Computed values

crystal  symmetry  method  density of states effective mass for electrons m_de with the HSE06 hybrid functional [mₑ]
GaZnPS  R3m, rhombohedral  HSE06 with spin-orbit coupling where it matters, at 300 K  0.81